formula	symmetry	system	method	remark	formation enthalpy [eV per atom]	experiment
Nb1 O10 Ta2 V1	Pm	-	DFT (PBEsol)	doubtful: it includes the strain energy of another functional's geometry	-2.6	-
Cd1 Mg2 O5 Zn2	R3m	-	DFT-LDA	doubtful: it includes the strain energy of another functional's geometry	-1.9	-
C3 Mo2 W1	P-6m2	-	DFT (PBE)	-	-0.2	-
C1 Hf2 Mo3 N3 Si1	Imm2	-	DFT (PBEsol)	-	-0.7	-
Al7 P3 Sb4	Imm2	-	PBEsol+D3(BJ)	-	-0.2	-
O6 Sn1 Sr2 Ti1	Fm-3m	-	DFT (PBEsol)	-	-2.8	-
Sb2 Sn2 Sr1	P-3m1	-	DFT (PBE)	-	-0.3	-
S4 Se2 Sn3	P-3m1	-	DFT-LDA	doubtful: it includes the strain energy of another functional's geometry	-0.4	-
Bi1 O6 Ru1 Sr2	P4/mmm	-	DFT (PBEsol)	-	-1.8	-
Ga7 In1 S4 Se4	Cm	-	PBE+D3(BJ)	-	-0.6	-
Ga1 Pt7	Fm-3m	-	DFT (PBE)	doubtful: it includes the strain energy of another functional's geometry	-0.2	-
GeSiN2O	Cc	-	MACE-MPA-0 (machine-learned potential)	-	-1.2	-
Cd2 Cl1 F1 O1	Cmme	-	SevenNet-l3i5 (machine-learned potential)	-	-1.4	-
ordered Ta0.5Nb0.5Sb	P1	P1 order	DFT (PBEsol)	-	-0.1	-
Hf3 N8 Sn3	R-3m	-	DFT (PBE)	doubtful: it includes the strain energy of another functional's geometry	-0.7	-
Ge1 Hf1 N2	R-3m	-	SevenNet-l3i5 (machine-learned potential)	-	-0.6	-
NaNO2	Imm2	-	MACE-MPA-0+D3(BJ) (machine-learned potential)	-	-1.1	formation enthalpy -358.7 kJ/mol (298 K)
Ge1 Pb1 Si1	Cm	-	DFT (PBE)	-	0.3	-
BiFeO3	R3c	-	WC	not the ground state; doubtful: it includes the strain energy of another functional's geometry	-1.2	-
YbMnO2	R-3m	-	DFT (PBE)	not the ground state	-2.3	-
Al2 Ga3 In1 N6	P3m1	-	PBE+D3(BJ)	doubtful: it includes the strain energy of another functional's geometry	-0.7	-
Hf2 O6 Sn1	P-3m1	-	DFT (PBE)	doubtful: it includes the strain energy of another functional's geometry	-2.7	-
Co2 In1 Sb1	P2_1	-	MACE-MPA-0 (machine-learned potential)	-	0.1	-
Ba1 O6 Sn1 Zr2	I-42m	-	DFT (PBEsol)	-	-2.9	-